HSE06 hybrid DFT predicts that a 2D sheet of ordered SnSe0.5Te0.5 has an electron affinity (EA) of 3.39 eV.